Simulation summary

Compound & Space group & Case & Functional & Remark & Result \\
\hline
Sc$_{3}$NiAl$_{5}$ & P-62m, #189 & - & PBEsol & without LO-TO splitting & top zone-centre optical mode 371 1/cm \\
SrNi$_{2}$In$_{2}$ & - & (001)-cut slab, about 10 Å thick (on the ordered crystal's own axes) & HISS+SOC & - & density of states N(E) averaged over approximately E$_{F}$ ± 0.2 eV 0.522 states/eV per atom \\
LaCuGa & P31m & neutral Ga vacancy, 27-atom cell, from the pure elements & PET-OMat-S (machine-learned potential) & - & E$_{form}$ 1.59 eV \\
SnSi$_{4}$C$_{2}$Ge$_{3}$ & Imm2, #44 & - & PET-MAD-S 1.6 (machine-learned potential) & - & minimum optical phonon frequency ω$_{min}$ at the Γ point (imaginary modes negative) 77.40 1/cm \\
B2 TiRu & - & Cu substitutional on Ti, 6.25% Cu & HSE06 & - & density of states N(E) averaged over approximately E$_{F}$ ± 0.4 eV 0.251 states/eV per atom \\
FeNiZn$_{2}$ & P4/mmm, #123 & (1 1 0) slab, 3.7 Å film & HSE06 & - & electron work function 4.27 eV \\
Ti8Ta2Rh & P-1 & Mn substituting for Ti (next to 1 Rh, 1 Ta and 9 Ti), 1 in 24 & PET-OMat-S (machine-learned potential) & - & substitution energy -0.15 eV \\
MoInO$_{4}$ & Cmmm, #65 & - & vdW-DF-C09 & - & highest spin magnetic moment among all atomic sites 0.843 Bohr magnetons \\